DFT results

[DFT-PBEsol] NaNpCO5 [Pmn21], neutral O vacancy (site 3 of 4), 32-atom cell, from the pure elements: formation enthalpy = 5.13 eV
[DFT-PBEsol] orthorhombic MnPt2Ni5 [Pmmm, orthorhombic], Li incorporated on the Ni sublattice (Li_Ni) (site 2 of 4), on 1 of 20 sublattice sites: length of lattice vector a = 3.610 angstrom, cell parameter along the b axis = 3.636 angstrom, cell parameter along the c axis = 7.229 angstrom, mean distance between the dopant and its 12 nearest neighbours = 2.567 angstrom, relative change in volume per atom = -0.033 %